Calculated properties

compound & case & functional & mixing energy relative to isostructural In5GaTe3Se3 and Al5GaTe3Se3 sheets [meV per atom] \\
\hline
Al3In2GaTe3Se3 & two-dimensional structure & PET-OMat-S (machine-learned potential) & -15.22 \\